Calculated properties

[r²SCAN+rVV10] Sn₃Te(001) surface (P4/mmm): specific surface energy = 0.5 J/m²
[r2SCAN meta-GGA] MoNbW(111) surface (Fmm2): specific surface energy = 3.2 J/m²
[r2SCAN meta-GGA] Fe₇O₁₅Ti₃(100) surface (Cc): specific surface energy = 1.1 J/m²
[r²SCAN+rVV10] Bi₈Ga₁₅NiP₈(001) surface (C2): specific surface energy = 0.8 J/m²
[r2SCAN meta-GGA] CoGa₇O₂₈Si₈(101̄) surface (P1) (remark: may be polar): specific surface energy = 1.3 J/m²
[r2SCAN meta-GGA] V4SiC3 (P63/mmc), (10-12) surface: specific surface energy = 1.9 J/m²
[r2SCAN meta-GGA] TaTe5 (Cmcm), (010) surface: specific surface energy = 0.0 J/m²
[r2SCAN meta-GGA] Ba₃Cu₄Sb₄(401̄) surface (C2/m): specific surface energy = 0.6 J/m²
[r2SCAN meta-GGA] Al₄C₄Si(102) surface (Pnma): specific surface energy = 2.0 J/m²
[r2SCAN meta-GGA] B₄Ce₂Ir₃Ru₃(101̄2) surface (P6/mmm): specific surface energy = 2.3 J/m²
[r2SCAN meta-GGA] HfTaB3 (Cmcm), (170) surface: specific surface energy = 3.2 J/m²
[r2SCAN meta-GGA] Ba₈O₄₈PbSr₈Ti₁₅(110) surface (Imm2): specific surface energy = 1.1 J/m²
[r²SCAN+rVV10] FeHg₈Te₁₂Zn₃(110) surface (P1) (remark: may be polar): specific surface energy = 0.4 J/m²
[r2SCAN meta-GGA] La₂Ni₄Sb₃Sn(103) surface (P4̄m2), no spin: specific surface energy = 1.0 J/m²
[r2SCAN meta-GGA] NTa₂Zr(001) surface (P4/nmm): specific surface energy = 1.9 J/m²
[r2SCAN meta-GGA] CoNiAs2 (P-3m1), (01-11) surface: specific surface energy = 1.1 J/m²
[r2SCAN meta-GGA] Ag₉NO₁₁Si₂(111̄) surface (P1) (remark: may be polar): specific surface energy = 0.5 J/m²
[r²SCAN+rVV10] defect chalcopyrite zinc gallium sulfide(103) surface: specific surface energy = 0.8 J/m²
[r2SCAN meta-GGA] Al₂Ga₂Mn₃(101̄) surface (C2/m): specific surface energy = 1.4 J/m²
[r2SCAN meta-GGA] HfMoNb₂(211) surface (Fm3̄m): specific surface energy = 2.4 J/m²
[r2SCAN meta-GGA] CuHg₈O₁₆Zn₇(201̄) surface (C2/m): specific surface energy = 0.7 J/m²
[r2SCAN meta-GGA] TiPdSi (Pnma), (101) surface: specific surface energy = 2.3 J/m²
[RPBE] zinc-blende GeSn(111) surface: specific surface energy = 0.7 J/m²
[r2SCAN meta-GGA] Bi₁₂In₃MnO₂₈(111̄) surface (P1): specific surface energy = 0.6 J/m²